Simulation summary

Task: estimate the an optimally tuned hybrid with spin-orbit coupling result for NaBiO2 (C2/c).
Answer: theoretical band-gap energy 2.5 eV